Calculated properties

orthorhombic Cd2SnO4, zirconium substitutional on tin (ZrSn), 1 in 4 | HSE06 | calculated widest gap near the Fermi level 2.367 eV | calculated gap between filled and empty levels 2.367 eV